Relaxed structures from a DFT study of Mn substituting for Al at the coincidence interface of Al3Sc(111) with Si-terminated 3C-SiC(111)

They can include metastable forms and reference structures, such as a clean host or a free molecule. Learned potentials proposed many of the starting structures, and made any amorphous part.

A periodic cell (Al71C52MnSc24Si52, net moment 3.5 μB), relaxed in r2SCAN with the first 42 atoms held:
200
Lattice="11.5584 0 0 -5.7792 10.0099 0 -5.7792 3.3366 24.418" pbc="T T T"
Si -1.353 5.386 20.948
Si -3.546 7.731 20.938
Si -0.467 8.432 20.938
Si -5.741 10.021 20.948
Si -2.613 10.748 20.938
Si 0.468 11.504 20.948
Si 0.934 3.042 20.951
Si 4.047 3.822 20.981
Si -4.425 4.646 20.951
Si 1.764 6.127 20.981
Si -6.657 6.952 20.981
Si 2.645 9.213 20.951
Si -7.988 12.307 20.989
C -3.136 5.917 21.523
C -0.034 6.62 21.521
C -5.331 8.262 21.521
C -2.209 8.97 21.458
C 0.899 9.693 21.523
C -4.389 11.3 21.523
C -1.26 12.028 21.521
C -0.912 3.6 21.637
C 2.263 4.311 21.634
C -6.189 5.163 21.634
C 3.079 7.427 21.634
C -7.508 10.533 21.637
C -9.764 12.778 21.637
Sc -5.177 3.928 23.545
Al -2.055 3.921 23.535
Sc 0.688 4.052 23.545
Al -0.542 6.639 23.52
Al -5.061 8.692 23.52
Sc -7.916 8.92 23.545
Al -6.658 11.362 23.535
Al -9.471 11.628 23.535
Al -1.023 11.58 23.52
Al 3.391 4.073 23.639
Al -6.547 6.259 23.639
Al -3.393 6.317 23.55
Al 2.309 6.569 23.639
Al 0.681 9.271 23.55
Al -3.914 11.323 23.55
Sc -2.209 8.97 23.655
Al -0.734 1.425 1.527
Al 2.158 1.422 1.465
Al 5.05 1.492 1.458
Al 7.867 1.476 1.526
Sc 0.737 3.891 1.471
Al -2.171 4.014 1.526
Al 3.633 3.975 1.53
Sc 6.517 4.054 1.469
Al -0.747 6.445 1.455
Al 2.113 6.429 1.53
Al -3.612 6.518 1.465
Al 4.998 6.52 1.527
Al -5.119 8.988 1.459
Sc -2.198 8.978 1.498
Al 0.638 8.988 1.466
Sc 3.488 8.98 1.469
Sc 3.603 2.301 3.838
Sc 9.37 2.314 3.825
Sc 0.686 7.313 3.834
Sc 6.483 7.332 3.84
Al 0.711 2.3 3.86
Al 6.481 2.325 3.865
Al -0.734 4.809 3.864
Al 2.159 4.806 3.881
Al 5.034 4.83 3.879
Al 7.933 4.832 3.854
Al -2.188 7.314 3.858
Al 3.577 7.31 3.878
Al -3.637 9.822 3.862
Al -0.739 9.823 3.858
Al 2.129 9.821 3.856
Al 5.022 9.813 3.87
Al 5.04 3.149 6.243
Al -0.724 3.172 6.198
Al 2.169 3.17 6.247
Al 7.924 3.156 6.196
Sc -2.196 5.679 6.243
Al 0.709 5.665 6.241
Al 6.478 5.659 6.245
Al 2.164 8.149 6.231
Al -3.625 8.168 6.23
Al -0.736 8.155 6.226
Al 5.053 8.156 6.242
Sc 0.704 10.642 6.247
Sc -5.045 10.669 6.248
Al -2.172 10.665 6.23
Al 3.607 10.654 6.194
Sc 3.607 5.658 6.293
Al 7.941 1.449 8.532
Al -0.696 1.524 8.523
Al -2.21 4.019 8.524
Al 5.059 1.468 8.635
Sc 6.484 3.936 8.578
Sc 0.699 4.055 8.612
Al -0.759 6.508 8.624
Al 2.169 6.506 8.645
Al -5.044 9.028 8.627
Sc -2.177 9.005 8.577
Al 0.737 8.959 8.647
Sc 3.662 9.004 8.584
Al 2.191 1.538 8.657
Al 3.632 4.006 8.693
Al -3.667 6.507 8.653
Al 5.058 6.453 8.728
Sc -2.167 2.337 10.711
Al 6.55 2.21 10.942
Al -0.919 4.856 10.941
Al -6.43 9.997 10.931
Al 0.717 2.488 11.006
Al -3.737 4.797 10.966
Al 2.296 4.886 11.022
Sc 0.67 7.236 11.035
Al -2.274 7.332 10.968
Al 3.657 7.286 10.959
Al -0.651 9.739 10.966
Al 2.279 9.777 10.996
Al -3.558 9.952 10.97
Sc 3.723 2.299 11.084
Sc -5.082 7.516 11.084
Mn 5.092 4.879 11.255
Si -2.225 2.286 13.397
Si 3.971 3.856 13.43
Si -4.414 4.607 13.432
Si -1.281 5.339 13.44
Si 1.8 6.119 13.439
Si 4.866 6.88 13.412
Si -3.462 7.64 13.426
Si -0.443 8.527 13.427
Si 2.64 9.249 13.443
Si -5.819 9.959 13.432
Si -2.74 10.708 13.43
Si 0.431 11.577 13.433
Si 0.874 3.014 13.459
C 4.391 2.027 13.994
C 5.333 5.108 14.046
C 0.021 6.688 14.01
C -5.307 8.148 13.975
C 7.541 2.823 14.085
C -0.87 3.565 14.103
C 2.21 4.333 14.079
C -3.059 5.865 14.066
C 3.112 7.422 14.053
C -2.214 8.961 14.066
C 0.874 9.783 14.075
C -7.568 10.483 14.094
C -4.482 11.226 14.079
Si 0.018 6.676 15.939
Si -5.318 8.167 15.922
Si -1.362 12.042 15.932
Si -4.004 2.805 15.958
Si -0.886 3.574 15.97
Si 2.215 4.348 15.967
Si 5.331 5.102 15.953
Si -3.087 5.868 15.957
Si 3.126 7.424 15.953
Si -2.216 8.962 15.957
Si 0.893 9.759 15.961
Si -7.552 10.501 15.963
Si -4.464 11.257 15.963
C -4.883 6.379 16.544
C -1.764 7.168 16.546
C -4 9.461 16.542
C -0.892 10.256 16.546
C 2.653 2.548 16.555
C 5.761 3.307 16.553
C -2.667 4.08 16.575
C 0.447 4.878 16.565
C 3.561 5.626 16.566
C 1.351 7.95 16.552
C -7.088 8.694 16.552
C 2.233 11.022 16.572
C -6.225 11.789 16.578
Si -1.773 7.17 18.443
Si -3.992 9.479 18.441
Si -0.88 10.247 18.443
Si 2.676 2.55 18.456
Si 5.777 3.303 18.454
Si -2.664 4.082 18.461
Si 0.441 4.875 18.459
Si 3.565 5.63 18.466
Si -4.885 6.398 18.451
Si 1.345 7.939 18.454
Si -7.085 8.71 18.453
Si 2.24 11.022 18.459
Si -6.221 11.795 18.463
C -3.558 7.68 19.032
C -0.429 8.446 19.032
C -2.655 10.771 19.033
C 0.887 3.083 19.064
C 4.012 3.837 19.079
C -4.45 4.584 19.061
C -1.345 5.367 19.054
C 1.79 6.14 19.079
C -6.663 6.913 19.078
C 2.701 9.224 19.061
C -5.765 10.012 19.052
C 0.469 11.521 19.052
C -7.993 12.304 19.09

A periodic cell (Al71C52MnSc24Si52, net moment 3.5 μB), relaxed in r2SCAN with the first 42 atoms held:
200
Lattice="11.5584 0 0 -5.7792 10.0099 0 -5.7792 3.3366 24.418" pbc="T T T"
Si -1.353 5.386 20.948
Si -3.546 7.731 20.938
Si -0.467 8.432 20.938
Si -5.741 10.021 20.948
Si -2.613 10.748 20.938
Si 0.468 11.504 20.948
Si 0.934 3.042 20.951
Si 4.047 3.822 20.981
Si -4.425 4.646 20.951
Si 1.764 6.127 20.981
Si -6.657 6.952 20.981
Si 2.645 9.213 20.951
Si -7.988 12.307 20.989
C -3.136 5.917 21.523
C -0.034 6.62 21.521
C -5.331 8.262 21.521
C -2.209 8.97 21.458
C 0.899 9.693 21.523
C -4.389 11.3 21.523
C -1.26 12.028 21.521
C -0.912 3.6 21.637
C 2.263 4.311 21.634
C -6.189 5.163 21.634
C 3.079 7.427 21.634
C -7.508 10.533 21.637
C -9.764 12.778 21.637
Sc -5.177 3.928 23.545
Al -2.055 3.921 23.535
Sc 0.688 4.052 23.545
Al -0.542 6.639 23.52
Al -5.061 8.692 23.52
Sc -7.916 8.92 23.545
Al -6.658 11.362 23.535
Al -9.471 11.628 23.535
Al -1.023 11.58 23.52
Al 3.391 4.073 23.639
Al -6.547 6.259 23.639
Al -3.393 6.317 23.55
Al 2.309 6.569 23.639
Al 0.681 9.271 23.55
Al -3.914 11.323 23.55
Sc -2.209 8.97 23.655
Al -0.738 1.414 1.525
Al 2.153 1.409 1.463
Al 5.047 1.48 1.458
Al 7.864 1.466 1.526
Sc 0.733 3.88 1.468
Al -2.173 4.002 1.527
Al 3.631 3.961 1.524
Sc 6.516 4.042 1.468
Al -0.751 6.434 1.455
Al 2.108 6.42 1.525
Al -3.613 6.506 1.462
Al 4.996 6.51 1.522
Al -5.122 8.977 1.454
Sc -2.2 8.968 1.497
Al 0.635 8.975 1.464
Sc 3.484 8.97 1.468
Sc 3.596 2.279 3.833
Sc 9.366 2.292 3.831
Al 7.929 4.808 3.85
Sc 0.68 7.292 3.833
Sc 6.478 7.311 3.828
Al 0.705 2.273 3.852
Al 6.478 2.303 3.868
Al -0.743 4.788 3.863
Al 2.153 4.785 3.869
Al 5.033 4.806 3.871
Al -2.194 7.29 3.858
Al 3.572 7.292 3.873
Al -3.642 9.799 3.858
Al -0.744 9.801 3.858
Al 2.124 9.799 3.857
Al 5.02 9.794 3.864
Al -0.745 3.131 6.207
Al 2.15 3.131 6.222
Al 5.035 3.113 6.237
Al 7.919 3.121 6.202
Sc -2.21 5.639 6.237
Al 0.694 5.634 6.232
Al 6.469 5.62 6.223
Al -3.636 8.129 6.226
Al -0.744 8.113 6.232
Al 2.157 8.118 6.227
Al 5.045 8.124 6.23
Sc -5.051 10.631 6.242
Al -2.177 10.622 6.228
Sc 0.7 10.606 6.248
Al 3.603 10.615 6.195
Sc 3.593 5.622 6.272
Al 7.946 1.422 8.532
Al -0.692 1.468 8.531
Al 5.056 1.416 8.63
Al 2.187 1.478 8.648
Al 3.598 3.947 8.644
Sc 6.467 3.903 8.581
Al -2.187 3.998 8.582
Sc 0.693 3.987 8.556
Al -0.754 6.438 8.642
Al 5.05 6.448 8.636
Al -3.67 6.455 8.641
Al 2.151 6.454 8.636
Sc -2.183 8.946 8.581
Al 0.724 8.917 8.649
Al -5.045 8.974 8.62
Sc 3.654 8.959 8.588
Sc -2.168 2.275 10.747
Al 6.568 2.143 10.936
Mn -0.896 4.828 10.935
Al -6.406 9.918 10.938
Al 0.724 2.431 10.98
Al -3.679 4.722 11.013
Al 2.126 4.818 10.988
Al 5.031 4.765 10.987
Al -2.264 7.183 10.985
Sc 0.663 7.22 11.046
Al 3.633 7.231 10.976
Sc -5.109 7.368 11.03
Al -0.682 9.687 10.966
Al 2.275 9.724 10.995
Al -3.562 9.873 10.972
Sc 3.721 2.265 11.06
Si -2.223 2.3 13.424
Si 0.868 3.027 13.441
Si 4.002 3.874 13.43
Si -1.308 5.36 13.372
Si 1.806 6.133 13.439
Si 4.868 6.908 13.439
Si -3.48 7.644 13.429
Si -0.44 8.543 13.426
Si -5.825 9.974 13.444
Si -2.742 10.716 13.426
Si 0.449 11.591 13.438
Si -4.399 4.625 13.452
Si 2.643 9.262 13.454
C 4.403 2.042 13.983
C 0.022 6.7 13.988
C -5.312 8.169 14
C 7.549 2.835 14.101
C -0.87 3.583 14.091
C 2.222 4.344 14.054
C 5.341 5.127 14.061
C -3.064 5.885 14.088
C 3.11 7.437 14.063
C -2.218 8.969 14.062
C 0.878 9.796 14.077
C -7.57 10.495 14.108
C -4.481 11.241 14.074
Si 0.018 6.685 15.924
Si -5.317 8.178 15.938
Si -1.356 12.054 15.93
Si -3.999 2.815 15.969
Si -0.883 3.589 15.96
Si 2.22 4.358 15.956
Si 5.337 5.116 15.961
Si -3.085 5.881 15.962
Si 3.125 7.435 15.962
Si -2.216 8.97 15.954
Si 0.895 9.768 15.963
Si -7.551 10.51 15.973
Si -4.463 11.269 15.961
C 2.657 2.558 16.55
C -1.759 7.178 16.545
C -3.998 9.474 16.545
C -0.891 10.266 16.543
C 5.765 3.316 16.557
C -2.662 4.09 16.578
C 0.451 4.888 16.555
C 3.561 5.635 16.568
C -4.88 6.39 16.557
C 1.35 7.958 16.552
C -7.089 8.704 16.562
C 2.234 11.029 16.58
C -6.223 11.801 16.576
Si -1.77 7.176 18.442
Si -3.989 9.486 18.443
Si -0.879 10.253 18.442
Si 2.677 2.557 18.453
Si 5.779 3.308 18.456
Si -2.66 4.087 18.462
Si 0.443 4.881 18.453
Si 3.565 5.635 18.467
Si -4.883 6.404 18.456
Si 1.344 7.944 18.453
Si -7.085 8.715 18.458
Si 2.24 11.026 18.463
Si -6.219 11.803 18.461
C -3.555 7.686 19.034
C -0.428 8.451 19.033
C -2.654 10.778 19.033
C 0.889 3.089 19.062
C 4.013 3.841 19.079
C -4.448 4.588 19.063
C -1.342 5.372 19.053
C 1.79 6.145 19.079
C -6.663 6.917 19.081
C 2.7 9.227 19.064
C -5.764 10.018 19.053
C 0.469 11.525 19.053
C -7.992 12.308 19.091

A periodic cell (Al71C52MnSc24Si52, net moment 3.4 μB), relaxed in r2SCAN with the first 42 atoms held:
200
Lattice="11.5584 0 0 -5.7792 10.0099 0 -5.7792 3.3366 24.418" pbc="T T T"
Si -1.353 5.386 20.948
Si -3.546 7.731 20.938
Si -0.467 8.432 20.938
Si -5.741 10.021 20.948
Si -2.613 10.748 20.938
Si 0.468 11.504 20.948
Si 0.934 3.042 20.951
Si 4.047 3.822 20.981
Si -4.425 4.646 20.951
Si 1.764 6.127 20.981
Si -6.657 6.952 20.981
Si 2.645 9.213 20.951
Si -7.988 12.307 20.989
C -3.136 5.917 21.523
C -0.034 6.62 21.521
C -5.331 8.262 21.521
C -2.209 8.97 21.458
C 0.899 9.693 21.523
C -4.389 11.3 21.523
C -1.26 12.028 21.521
C -0.912 3.6 21.637
C 2.263 4.311 21.634
C -6.189 5.163 21.634
C 3.079 7.427 21.634
C -7.508 10.533 21.637
C -9.764 12.778 21.637
Sc -5.177 3.928 23.545
Al -2.055 3.921 23.535
Sc 0.688 4.052 23.545
Al -0.542 6.639 23.52
Al -5.061 8.692 23.52
Sc -7.916 8.92 23.545
Al -6.658 11.362 23.535
Al -9.471 11.628 23.535
Al -1.023 11.58 23.52
Al 3.391 4.073 23.639
Al -6.547 6.259 23.639
Al -3.393 6.317 23.55
Al 2.309 6.569 23.639
Al 0.681 9.271 23.55
Al -3.914 11.323 23.55
Sc -2.209 8.97 23.655
Al -0.744 1.414 1.523
Al 2.145 1.409 1.466
Al 5.04 1.48 1.456
Al 7.856 1.464 1.523
Sc 0.727 3.879 1.467
Al -2.18 4.002 1.523
Al 3.623 3.965 1.529
Sc 6.508 4.043 1.47
Al -0.759 6.434 1.454
Al 2.101 6.419 1.524
Al -3.623 6.508 1.463
Al 4.99 6.51 1.526
Al -5.128 8.976 1.456
Sc -2.209 8.967 1.497
Al 0.627 8.976 1.462
Sc 3.477 8.967 1.466
Sc 3.585 2.279 3.83
Sc 9.35 2.29 3.82
Sc 0.665 7.29 3.829
Sc 6.464 7.309 3.842
Al 0.691 2.272 3.852
Al 6.463 2.297 3.86
Al -0.749 4.782 3.853
Al 2.14 4.784 3.87
Al 5.022 4.809 3.884
Al 7.912 4.808 3.852
Al -2.21 7.293 3.854
Al 3.559 7.29 3.875
Al -3.657 9.795 3.866
Al -0.757 9.801 3.853
Al 2.11 9.796 3.853
Al 5.005 9.791 3.864
Al -0.762 3.13 6.193
Al 2.128 3.134 6.222
Al 5.012 3.119 6.227
Al 7.894 3.121 6.19
Sc -2.199 5.628 6.196
Al 0.679 5.634 6.232
Al -0.771 8.12 6.223
Al 2.136 8.118 6.224
Al 5.021 8.127 6.236
Al -2.205 10.627 6.222
Sc 0.673 10.605 6.243
Al 3.58 10.615 6.188
Sc 3.572 5.627 6.28
Al 6.481 5.643 6.294
Al -3.66 8.097 6.278
Sc -5.075 10.629 6.25
Al 7.912 1.412 8.518
Al -0.735 1.477 8.522
Al -2.277 4.02 8.514
Al 5.018 1.421 8.62
Al 2.14 1.491 8.649
Sc 6.413 3.861 8.584
Sc 0.641 4.003 8.577
Al 3.559 3.958 8.637
Al -0.861 6.465 8.624
Al 2.125 6.461 8.64
Al -5.051 8.929 8.649
Al 0.698 8.913 8.647
Sc -2.193 8.996 8.576
Sc 3.626 8.963 8.586
Mn -3.695 6.449 8.684
Al 5.074 6.452 8.657
Sc -2.221 2.301 10.707
Al 6.525 2.142 10.938
Al -0.932 4.802 10.932
Al -2.368 7.298 10.913
Al -6.457 9.954 10.936
Sc 3.67 2.284 11.044
Al 0.665 2.432 11
Al -3.796 4.76 10.96
Al 2.124 4.822 10.976
Al 4.967 4.789 10.978
Sc 0.609 7.203 11.049
Al 3.574 7.254 10.987
Al -0.714 9.694 10.972
Al 2.248 9.73 11.003
Al -3.607 9.899 10.969
Sc -5.178 7.421 11.132
Si -2.207 2.301 13.398
Si 0.887 3.031 13.448
Si 4.013 3.872 13.436
Si -4.392 4.627 13.434
Si -1.273 5.357 13.435
Si 1.819 6.138 13.439
Si -3.456 7.654 13.422
Si -0.433 8.554 13.424
Si -5.812 9.969 13.437
Si -2.728 10.726 13.425
Si 0.457 11.594 13.438
Si 4.861 6.901 13.453
Si 2.652 9.266 13.451
C 4.415 2.044 13.996
C 0.035 6.705 13.99
C -5.299 8.16 13.989
C 7.562 2.84 14.093
C -0.855 3.583 14.099
C 2.234 4.349 14.062
C 5.351 5.125 14.066
C -3.042 5.883 14.072
C 3.114 7.441 14.071
C -2.208 8.977 14.063
C 0.887 9.8 14.079
C -7.556 10.497 14.1
C -4.47 11.243 14.076
Si 0.028 6.687 15.933
Si -5.308 8.176 15.931
Si -1.348 12.055 15.934
Si -3.99 2.817 15.963
Si -0.874 3.586 15.967
Si 2.23 4.36 15.961
Si 5.345 5.113 15.963
Si -3.075 5.881 15.959
Si 3.131 7.436 15.967
Si -2.209 8.974 15.955
Si 0.902 9.771 15.964
Si -7.542 10.512 15.967
Si -4.455 11.27 15.962
C -1.753 7.18 16.544
C -3.992 9.473 16.544
C -0.884 10.266 16.546
C 2.664 2.559 16.553
C 5.774 3.316 16.559
C -2.655 4.091 16.576
C 0.459 4.889 16.558
C 3.569 5.636 16.571
C -4.87 6.39 16.552
C 1.356 7.961 16.555
C -7.081 8.704 16.559
C 2.242 11.031 16.576
C -6.215 11.801 16.578
Si -1.766 7.176 18.442
Si -3.986 9.486 18.442
Si -0.876 10.254 18.443
Si 2.681 2.557 18.455
Si 5.785 3.308 18.456
Si -2.657 4.088 18.462
Si 0.448 4.882 18.456
Si 3.57 5.635 18.469
Si -4.877 6.405 18.454
Si 1.347 7.945 18.456
Si -7.08 8.716 18.456
Si 2.245 11.028 18.462
Si -6.215 11.802 18.463
C -3.552 7.686 19.033
C -0.425 8.451 19.034
C -2.651 10.777 19.033
C 0.892 3.089 19.063
C 4.017 3.841 19.08
C -4.444 4.588 19.063
C -1.339 5.373 19.053
C 1.794 6.146 19.08
C -6.658 6.918 19.08
C 2.704 9.228 19.062
C -5.761 10.018 19.053
C 0.473 11.525 19.053
C -7.988 12.309 19.091

A periodic cell (Al71C52MnSc24Si52, net moment 3.5 μB), relaxed in r2SCAN with the first 42 atoms held:
200
Lattice="11.5584 0 0 -5.7792 10.0099 0 -5.7792 3.3366 24.418" pbc="T T T"
Si -1.353 5.386 20.948
Si -3.546 7.731 20.938
Si -0.467 8.432 20.938
Si -5.741 10.021 20.948
Si -2.613 10.748 20.938
Si 0.468 11.504 20.948
Si 0.934 3.042 20.951
Si 4.047 3.822 20.981
Si -4.425 4.646 20.951
Si 1.764 6.127 20.981
Si -6.657 6.952 20.981
Si 2.645 9.213 20.951
Si -7.988 12.307 20.989
C -3.136 5.917 21.523
C -0.034 6.62 21.521
C -5.331 8.262 21.521
C -2.209 8.97 21.458
C 0.899 9.693 21.523
C -4.389 11.3 21.523
C -1.26 12.028 21.521
C -0.912 3.6 21.637
C 2.263 4.311 21.634
C -6.189 5.163 21.634
C 3.079 7.427 21.634
C -7.508 10.533 21.637
C -9.764 12.778 21.637
Sc -5.177 3.928 23.545
Al -2.055 3.921 23.535
Sc 0.688 4.052 23.545
Al -0.542 6.639 23.52
Al -5.061 8.692 23.52
Sc -7.916 8.92 23.545
Al -6.658 11.362 23.535
Al -9.471 11.628 23.535
Al -1.023 11.58 23.52
Al 3.391 4.073 23.639
Al -6.547 6.259 23.639
Al -3.393 6.317 23.55
Al 2.309 6.569 23.639
Al 0.681 9.271 23.55
Al -3.914 11.323 23.55
Sc -2.209 8.97 23.655
Al -0.738 1.404 1.526
Al 2.151 1.4 1.465
Al 5.045 1.47 1.46
Al 7.861 1.454 1.528
Sc 0.732 3.87 1.469
Al 3.629 3.95 1.525
Al -2.175 3.99 1.528
Sc 6.514 4.031 1.471
Al -0.754 6.423 1.456
Al 2.106 6.408 1.527
Al -3.615 6.495 1.463
Al 4.993 6.498 1.525
Al -5.124 8.968 1.453
Sc -2.203 8.957 1.496
Al 0.633 8.966 1.467
Sc 3.481 8.959 1.467
Sc 3.593 2.26 3.841
Sc 9.363 2.268 3.833
Sc 0.675 7.269 3.833
Sc 6.473 7.292 3.829
Al 0.701 2.253 3.854
Al 6.473 2.283 3.87
Al -0.746 4.764 3.865
Al 2.146 4.764 3.875
Al 5.026 4.788 3.874
Al 7.925 4.788 3.855
Al -2.199 7.27 3.857
Al 3.566 7.271 3.874
Al -3.648 9.779 3.856
Al -0.75 9.78 3.86
Al 2.118 9.777 3.857
Al 5.015 9.772 3.86
Al -0.747 3.094 6.209
Al 2.143 3.093 6.238
Al 5.028 3.085 6.238
Al 7.908 3.09 6.198
Sc -2.211 5.607 6.25
Al 0.688 5.6 6.228
Al 6.461 5.594 6.227
Al -3.642 8.102 6.223
Al -0.753 8.086 6.226
Al 2.146 8.083 6.231
Al 5.035 8.096 6.229
Sc -5.062 10.597 6.236
Al -2.192 10.599 6.231
Al 3.596 10.585 6.2
Sc 3.582 5.588 6.281
Sc 0.688 10.575 6.252
Al 7.941 1.369 8.532
Al -2.224 3.931 8.539
Al -0.665 1.438 8.583
Al 5.041 1.381 8.635
Sc 6.453 3.865 8.584
Sc 0.66 3.976 8.565
Al -3.683 6.422 8.64
Al -0.786 6.421 8.637
Al 2.142 6.414 8.648
Al 5.039 6.417 8.634
Al -5.053 8.94 8.613
Sc -2.19 8.917 8.57
Sc 3.645 8.915 8.587
Al 2.144 1.458 8.697
Al 3.572 3.912 8.664
Al 0.717 8.873 8.651
Sc -2.195 2.223 10.753
Al 6.567 2.089 10.928
Al -6.399 9.895 10.921
Mn 0.735 2.376 10.975
Al -3.737 4.678 10.998
Al -0.883 4.712 10.96
Al 2.117 4.694 11.043
Al 4.994 4.749 10.969
Sc 0.634 7.144 11.047
Al -2.306 7.237 10.962
Al 3.606 7.19 10.983
Sc -5.126 7.328 11.022
Al -0.689 9.636 10.967
Al 2.263 9.653 10.991
Al -3.58 9.87 10.96
Sc 3.76 2.228 11.096
Si -2.217 2.325 13.424
Si 0.869 3.059 13.388
Si 4.004 3.89 13.435
Si -4.398 4.632 13.448
Si -1.285 5.375 13.446
Si 1.822 6.153 13.444
Si 4.871 6.924 13.437
Si -3.481 7.665 13.42
Si -0.438 8.555 13.421
Si -5.826 10.003 13.432
Si -2.749 10.726 13.417
Si 0.451 11.602 13.431
Si 2.648 9.285 13.452
C 4.402 2.055 13.972
C 0.032 6.716 13.995
C -5.311 8.188 13.995
C 7.551 2.848 14.103
C -0.864 3.606 14.105
C 2.227 4.365 14.059
C 5.347 5.141 14.06
C -3.057 5.897 14.077
C 3.117 7.459 14.066
C -2.217 8.981 14.059
C 0.879 9.808 14.074
C -7.566 10.517 14.107
C -4.482 11.263 14.063
Si 0.025 6.696 15.935
Si -5.315 8.192 15.932
Si -1.356 12.063 15.924
Si -3.998 2.824 15.97
Si -0.879 3.6 15.968
Si 2.224 4.37 15.955
Si 5.34 5.126 15.96
Si -3.083 5.891 15.963
Si 3.13 7.447 15.963
Si -2.216 8.981 15.951
Si 0.897 9.779 15.96
Si -7.548 10.524 15.972
Si -4.463 11.285 15.952
C 2.659 2.568 16.547
C -1.757 7.187 16.545
C -3.997 9.486 16.541
C -0.89 10.275 16.54
C 5.765 3.324 16.555
C -2.661 4.1 16.579
C 0.456 4.898 16.56
C 3.565 5.646 16.568
C -4.877 6.401 16.552
C 1.353 7.969 16.553
C -7.086 8.716 16.562
C 2.235 11.039 16.579
C -6.22 11.813 16.578
Si -1.769 7.182 18.442
Si -3.989 9.493 18.44
Si -0.879 10.259 18.44
Si 2.679 2.562 18.451
Si 5.779 3.313 18.455
Si -2.66 4.093 18.463
Si 0.446 4.887 18.457
Si 3.567 5.641 18.467
Si -4.881 6.411 18.454
Si 1.346 7.95 18.455
Si -7.083 8.722 18.458
Si 2.241 11.032 18.463
Si -6.217 11.809 18.462
C -3.555 7.692 19.032
C -0.427 8.456 19.032
C -2.653 10.783 19.032
C 0.891 3.094 19.063
C 4.013 3.846 19.079
C -4.448 4.593 19.062
C -1.341 5.377 19.053
C 1.792 6.15 19.08
C -6.661 6.923 19.08
C 2.702 9.232 19.063
C -5.763 10.023 19.053
C 0.47 11.529 19.052
C -7.991 12.313 19.091
